Simulation summary

reaction CH4* → CH3* + H* on Al-terminated Al3Ta(110) precovered with 8.6 CH3 per nm², 1.4 nm² cell | harmonic transition-state theory on r2SCAN+rVV10//rev-vdW-DF2 (remark: the same calculation in rev-vdW-DF2 missed its lab check on clean surfaces' barriers; the layer has a lower arrangement that the search missed; the layer rearranges into a higher form than its reference, and a lower one may exist) | log10 k_f(200 °C) in s⁻¹ -15.2 | log10 k_f(300 °C) in s⁻¹ -10.9 | log10 k_f(400 °C) in s⁻¹ -7.8 | log10 of the reactive sticking coefficient at 300 °C, neglecting site blocking by the layer -22.3
Ga-Zn-O in the amorphous phase (Ga:Zn at. ratio 5:1), Ga atom (bonded to 5 O at 1.86 to 2.13 Å) (the lower in coupling of 2 such), defect-free, quenched sample 8 | r2SCAN (remark: such values missed their lab check; a learned potential made the glass) | ⁷¹Ga quadrupole coupling C_Q (eQV_zz/h) -16.5 MHz | electric-field-gradient (EFG) asymmetry η 0.54
beta-trisilicon tetranitride (No. 176), vacancy–H complex (Vac(N)–H(i)), on the N site with 3 Si neighbours at a mean 1.73 Å, net spin 0 μB at charge +2 and 1 μB at charge +1 | DD-r2SCAN (remark: one charge is never the lowest (negative U); such barriers missed their lab check, and real ones can be far lower) | hole capture barrier E_b (classical, CCD, initial charge state q = +1) 0.32 eV | nonradiative hole capture barrier in the Marcus approximation, charge state +1 before capture 0.35 eV
single gallium adatom on a bare MgO(100) surface | transition-state theory on r2SCAN+rVV10 (remark: this method missed its lab check on barriers; only a scale, as the barrier is under 3 kT) | rate constant k_hop(250 °C) per path, easiest direction 1e+11 s⁻¹ | rate constant k_hop(400 °C) per path, easiest direction 1.8e+11 s⁻¹
amorphous InGaZnO_x (In/Ga/Zn molar ratio 3/2/1), O atom (neighbours Ga at 1.81 Å (which has 4 O), Zn at 1.92 Å (4 O), In at 2.07 Å (5 O)), defect-free, quenched sample 2, 1 eV broadening, energy scale calibrated to ZnO's measured peak | r2SCAN with half a core hole (remark: such values missed their lab check; a learned potential made the glass) | X-ray absorption onset E_onset at the O K edge (0.25 Mb criterion) 532.10 eV | O K-edge XAS centroid (528–548 eV) 539.26 eV | 1st peak energy in O K-XANES (of 3 peaks) 534.9 eV | O K-edge absorption peak energy (2nd of 3 peaks) 538.1 eV | energy position of peak 3 of 3 in the O K-edge absorption spectrum 546.1 eV
non-polar orthorhombic HfO2 (space group Pbcn) doped with 6.25 cat.% Ce, clamped to the polar phase's (001) plane at +1% biaxial strain, in its own lowest orientation, one quasi-random Hf30Ce2O64 cell | r2SCAN+rVV10 | mean atomic charge of Ce from Bader analysis 2.44 e | mean atomic charge of Hf from Bader analysis 2.75 e | mean atomic charge of O from Bader analysis -1.36 e
the aqueous cleavage of the Si-N bond of Si(OH)3-NHSi(NH2)3 (a cluster model of silicon nitride) by HF, 3 further explicit waters, etchant at 1 mol/L, associative path | ωB97M-V/SMD//B3LYP-D4 (remark: this method missed its lab check; ωB97M-V's Si-N barriers are far below those from measured etch rates) | gas-phase electronic energy component of the Gibbs free energy of activation at 25 °C -12.0 kJ/mol | continuum solvation contribution to the Gibbs energy of activation at 25 °C 62.9 kJ/mol | ZPE contribution to ΔG‡ at 25 °C -3.7 kJ/mol | thermal enthalpy term in the activation free energy at 25 °C 0.5 kJ/mol | entropic barrier −TΔS‡ at 25 °C -2.7 kJ/mol
gas-phase reaction CH3CH2N(CH3)CH3 → CH3CH2NCH3 + CH3 | a collision-limit estimate on ωB97M-V//PBE0-D3(BJ) with Lindemann falloff (remark: not checked against measurements) | log k upper limit (base 10, k in s⁻¹) at 300 °C and 100 Pa N2 -10.2
a shorted capacitor of wurtzite ZnO (0001) between Ti(0001) electrodes, 8 cation planes thick, hcp Ti strained to fit the film, single domain | PBEsol on r2SCAN+rVV10 geometries (remark: not checked against measurements; an electrode reconstructed; an interface reacted; carriers spilled into the film in r2SCAN+rVV10, so barriers and fields reflect a pinned band edge, not the interface) | normal component of the electric field within the film (negative if directed against the polarisation) 2.7 MV/cm
BH2 on the (321) surface of molybdenum precovered with 10.8 fluorine atoms per nm², 1.11 nm² cell | r2SCAN+rVV10//rev-vdW-DF2 (remark: the same calculation in rev-vdW-DF2 missed its lab check on clean surfaces) | ΔE_form (ref. BH3(g) and H2(g)) -1.47 eV | adsorption energy penalty vs. the clean surface (positive = weaker binding) 1.49 eV
the reaction cyclo[C(O)CHCHCHCHCH]* → CHCHCHCHCHCO* on Rh(100) | r2SCAN+rVV10//rev-vdW-DF2 (remark: the same calculation in rev-vdW-DF2 missed its lab check) | forward barrier E_a,fwd, referenced to the adsorbed reactant 1.15 eV
the reaction Co(Me-amd)2(g) + 4 SiH3Cl(g) → CoSi2(s) + 2 CH3CHNCH3(g) + 2 SiCl2(g) + 2 HCN(g) + 7 H2(g), Me-amd: N,N'-dimethylacetamidinate | ωB97M-V with measured sublimation enthalpies and rev-vdW-DF2's formation energy of the solid (remark: this method missed its lab check) | reaction enthalpy ΔH at T = 298 K 3.09 eV